DFT results

[ωB97M-V/SMD//B3LYP-D4 with no outer waters] aqueous conversion of [La(H2PO4)(H2O)8]²⁺ (tricapped trigonal prismatic, singlet, ligand bound by 1 phosphoryl O, protonated at phosphoryl O ×2) to [La(H2PO4)(H2O)7]²⁺ (square antiprismatic, singlet, ligand bound by 1 phosphoryl O, protonated at phosphoryl O ×2), balanced by liquid water; ligand, in any protonation state: phosphate (remark: not checked against measurements): standard ΔG at 25 °C = -1.2 kJ mol⁻¹
[r2SCAN+rVV10//rev-vdW-DF2] the reaction TiF* + H* → Ti* + HF* on Si-terminated C49-TiSi2(021) (axes a < c < b) (remark: the same calculation in rev-vdW-DF2 missed its lab check; only an estimate, as no saddle converged): activation energy Ea (reference: reactants adsorbed separately) = 3.04 eV
[r2SCAN ΔSCF on r2SCAN+rVV10 geometries] amorphous HfO2 with 6.7 OH groups/nm², surface O atom (bonded to 3 Hf; 3.9 Å below the adsorbate-free surface's top heavy atom) beside intact adsorbed Zr(NMe2)4, surface coverage 0.84 nm⁻² (remark: its lab check passed, but had no case like this; one small patch, and a learned potential made the glass; at best metastable, as a reacted form is lower; a bond of the surface opens): O 1s binding energy (referenced to the vacuum level of the adsorbate-free surface, calibrated to one measured line) = 534.25 eV, O 1s BE shift from the substrate signal = -0.09 eV, initial-state O 1s chemical shift referenced to the substrate signal = -0.14 eV, final-state contribution to the O 1s core-level shift relative to the substrate peak = 0.05 eV
[ωB97M-V//ωB97X-D3(BJ)] gas-phase ion-pair formation e⁻ + Mo(EtCp)(CO)2(NO) → Mo(EtCp)(CO)(NO)⁻ + CO⁺ + e⁻ (remark: not checked against measurements): Eth (thermochemical, 0 K) = 14.79 eV